compound	space group	functional	remark	formation energy [eV per atom]
InSeO3F	P-1, No. 2	r2SCAN	-	-1.60
PbCdTe2	P3m1	MACE-MPA-0 (machine-learned potential)	-	-0.35
AlZnAgPd	P-43m, No. 215	MACE-MPA-0 (machine-learned potential)	-	-0.40
Ni7Ir5	P3m1, No. 156	HSE06	doubtful: it includes the strain energy of another functional's geometry	-0.02
AgZn2S4	Fd-3m, No. 227	SCAN	doubtful: it includes the strain energy of another functional's geometry	-0.16
Ru3Ti3Si2Ge	P-6, No. 174	PBEsol	-	-0.83
Al2Ir2La	I4/mmm, No. 139	r2SCAN	-	-0.91
VNbCu6Te8	P-4m2, No. 115	MACE-MPA-0 (machine-learned potential)	-	-0.30
Hg6S5Te	C2, No. 5	PBEsol	-	-0.18
Cu2HgGeS2Te2	C2	PET-OMat-S (machine-learned potential)	-	-0.19
SnAu2SbBi2	Cm, No. 8	optPBE-vdW	doubtful: it includes the strain energy of another functional's geometry	0.01
LaMg2Li	Fm-3m, No. 225	SevenNet-0 (machine-learned potential)	-	-0.02
Nb7Si	I4/mmm	PBEsol	-	-0.10
CuPt4Ir3	P4/mmm, No. 123	PBEsol	-	0.06
Al2AgAu6	Fmmm, No. 69	HSE06	-	-0.22
Rb3SeO4F	I4/mcm, No. 140	r2SCAN	-	-1.87
YNaGe2S4	P2/m	PBEsol	-	-1.01
Ru3Nb2Y	P4/mmm, No. 123	PBEsol	-	-0.28
PtRh4Si2	R-3m, No. 166	AM05	doubtful: it includes the strain energy of another functional's geometry	-0.48
In7P3AsSb3	Imm2	PBEsol	-	0.03
LaCoZn6	P4/mmm	HSE06	not the ground state	-0.17
AlB2N2P	Imm2	PBEsol	-	-0.67
MnCrV2	Fm-3m, No. 225	rev-vdW-DF2	-	-0.21
CaTiSeO6	P312	HSE06	-	-2.13
Ga3AuZr2	R-3m, No. 166	PBEsol	-	-0.59
Ag2Ba3Sb4	C2/m, No. 12	HSE06	-	-0.83
V4CoNi3Si4	Pmm2	r2SCAN	-	-0.23
Ti3WS7Te	Pm, No. 6	r2SCAN+rVV10	-	-1.17
PtFeTa3	Cmme, No. 67	MACE-MPA-0 (machine-learned potential)	-	-0.25
Y4CGe2	I4/mmm, No. 139	PBEsol	-	-0.72
NbGaO4	Cmmm, No. 65	MS2	doubtful: it includes the strain energy of another functional's geometry	-2.35
Y2MgSiO6	R-3, No. 148	PBEsol	-	-3.29